Simulation summary

1. non-crystalline SiO₂ carrying 4.1 OH per nm² of surface, surface O atom (bonded to Si, and to W of the adsorbate; 0.5 Å below the adsorbate-free surface's top heavy atom) beside reacted WF6 (split into F5W (on O) and F (on Si)), surface coverage 0.69 nm⁻²: PBEsol ΔSCF on r²SCAN+rVV10 geometries (remark: its lab check passed, but had no case like this; one small patch, and a learned potential made the glass; the surface is metastable, as it has a lower form; other products may be lower) core-level O 1s binding energy (from the vacuum level of the adsorbate-free surface, calibrated to one measured line) 538.66 eV, core-level O 1s binding-energy shift (relative to the substrate's own line) 0.50 eV